DFT results

[PBE+D3(BJ)] Pb2SiGeN4 (space group P3m1), +2% biaxial strain in the (0001) plane: calculated direct gap E_g,dir = 1.324 eV